Simulation summary

With DFT-PBEsol, we obtain for the (010) surface of Sb4 Se1 Te5 (C2/m) (4.2 Å thick) an electron affinity of 3.71 eV. Calculations on an Ag-for-Pt substitution in Ge1 Ni1 Pt1 Si1 (Pmn21) (1 out of 8) with RPBE yield an average DOS within approximately ±0.4 eV of the Fermi level of 0.308 states/eV per atom. With DFT-PBE, we obtain for the (001) surface of Ge1 Si1 (Pnma) (6.8 Å thick hydrogen-passivated film) an excess energy per unit surface area vs. the bulk and free H2 molecules of 0.208 J/m2. Calculations on the (110) surface of bronze-phase titanium dioxide (10.7 Å thick) with DFT-PBEsol yield an electron affinity of 4.54 eV. In experiments on TiO2 (phase not stated), the electron affinity is 4.8 eV (single crystal, (110) face, derived from measured work function minus bulk Fermi level depth, UPS and conductivity). With DFT-PBE, we obtain for the (010) surface of Ge2 Mo1 Si2 W1 (Cmmm) (8.1 Å thick) an E_surf of 1.62 J/m2. With DFT-PBEsol, we obtain for the (0001) surface of beta-silicon nitride (4.4 Å thick) an electron affinity of 4.77 eV. When Si3N4 (amorphous) is measured, the electron affinity is 2.1 eV. Calculations on a Co-for-Fe substitution in Ba1 Fe2 S4 (P63) (1 out of 8) with DFT (LDA) yield a net spin magnetisation per cell of 1 μ_B and a largest atomic spin magnetic moment of 2.526 μ_B. With DFT-PBE, we obtain for a neutral Nb vacancy in C2 Nb1 Ti1 (R-3m) (calculated in a cell of 28 atoms) an average DOS within approximately ±0.4 eV of the Fermi level of 0.281 states/eV per atom. Calculations on BST50 (R3m) with PBEsol0 yield a calculated band gap of 4.51 eV. As measured, Ba0.5Sr0.5TiO3 (alloy, Pm-3m) has an optical gap of 3.2 eV (film, spin-coated at 8000 rpm on Si, annealed at 850 C, Tauc plot from reflectance). With DFT (LDA), we obtain for a neutral K vacancy in I2 K1 Na1 (R-3m) (calculated in a cell of 28 atoms) (remark: doubtful: the moment doesn't fit the electron count, so bands are partly filled on this k-mesh) a net spin magnetisation per cell of 0.657 μ_B and a largest atomic spin magnetic moment of 0.041 μ_B. Calculations on an In-for-Cd substitution in As1 Cd2 P3 Sn2 (C2) (1 out of 8) with DFT (r2SCAN) yield an a of 13.16 Å, a lattice constant b of 5.988 Å, a lattice constant c of 6.011 Å, a mean distance between the dopant and its 4 nearest neighbours of 2.606 Å and a relative variation of the volume per atom of 1.052 %. Calculations on S1 Se1 Te4 Zn6 (P-4m2) with PET-OMAD-S (machine-learned potential) yield a Hill-averaged shear modulus GH of 26.05 GPa, an E_Hill of 67.43 GPa, an elastic stiffness constant C11 of 98.52 GPa, an elastic stiffness constant C12 of 23.81 GPa, an elastic stiffness constant C13 of 42.60 GPa and an elastic stiffness constant C33 of 76.64 GPa. Calculations on In2 N1 P1 (Pmc21) with DFT-PBE yield an a of 3.881 Å, a lattice constant b of 6.743 Å, a lattice constant c of 6.345 Å, a crystal density of 5.492 g/cm3, an average nearest-neighbor distance ⟨dNN⟩ of 2.298 Å and an average nearest-neighbor distance around In (CN = 2) of 2.229 Å. Calculations on B2 Fe1 Ni1 (I-4m2) with DFT (r2SCAN) yield an average DOS within approximately ±0.4 eV of the Fermi level of 0.412 states/eV per atom, a DOS spin polarization near EF of -2.14 % and a largest atomic spin magnetic moment of 1.475 μ_B. With r2SCAN+D3(BJ), we obtain for a neutral Te-on-Mo antisite in Mo1 S3 Te1 W1 (P3m1) (calculated in a cell of 24 atoms) a calculated HOMO-LUMO energy gap ΔEHL of 0.000 eV. With PBE+U, we obtain for Cu3 In2 O6 Sc1 (C2/m) a calculated band gap of 1.26 eV. Calculations on a neutral N vacancy (site 1 of 4) in N6 Nb5 Ta1 (Pmm2) (24-atom cell, chemical potentials of the pure elements) with DFT-PBEsol yield a defect formation energy of 5.01 eV. With DFT (r2SCAN), we obtain for As1 K1 Na2 O4 (I-42m) a cell volume per atom of 14.9 A^3/atom. With DFT-PBE, we obtain for a neutral I vacancy in rock-salt rubidium iodide (calculated in a cell of 32 atoms) a mean outward relaxation of the nearest neighbours around the defect of -0.007 Å and a max. displacement of host atoms of 0.008 Å. Calculations on PdNiSi2 (Pmmn) with PET-OMat-S (machine-learned potential) yield a Hill-averaged shear modulus GH of 52.10 GPa, an E_Hill of 140.9 GPa, a Voigt-Reuss-Hill Poisson ratio ν_VRH of 0.352, a longitudinal wave velocity of the polycrystalline aggregate of 5.704 km s⁻¹, a transverse acoustic velocity vT in polycrystalline form of 2.723 km s⁻¹ and a θD from the mean sound velocity of 387.0 K. With PBE+D3(BJ), we obtain for a neutral Te-on-S antisite (next to 4 Cd) in Cd3 S2 Te4 Zn3 (P3m1) (36-atom cell, chemical potentials of the pure elements) (remark: doubtful: it includes the strain energy of another functional's geometry) a defect formation energy of 0.63 eV. Calculations on the (11-20) surface of Ga5PAs4 (R3m) (4.0 Å film) with DFT (LDA) yield an E_vac − E_VBM of 5.34 eV. With DFT-PBE, we obtain for As2 Co1 Ni1 (Pnnm) an a of 5.012 Å, a lattice constant b of 6.226 Å, a lattice constant c of 3.621 Å, a crystal density of 7.862 g/cm3, an average nearest-neighbor distance ⟨dNN⟩ of 2.426 Å and a minimum interatomic distance of 2.424 Å. With PBEsol+D3, we obtain for the (11-20) surface of Al1 In1 O3 (R3c) (7.7 Å thick) an E_vac − E_VBM of 6.62 eV.